Calculated properties

B5P3AsSb (space group R3m), +1.8% shear strain between [1-100] and [0001] by PET-OMat-S (machine-learned potential) (remark: without LO-TO splitting) => ω_max(Γ) 779 cm-1
Ti5Ir (space group P4/mmm) by PET-OMAD-S (machine-learned potential) (remark: without LO-TO splitting) => ω_max(Γ) 289 cm-1
BaHSCl (space group P63mc) by PBEsol (remark: without LO-TO splitting) => ω_max(Γ) 2611 cm-1
CsRbH4As2 (space group Pm) by PBEsol (remark: without LO-TO splitting) => ω_max(Γ) 2050 cm-1